r²SCAN run on trigonal TaMg2LaN4 in P3121 finished: cell volume per atom = 14.7 Å³ per atom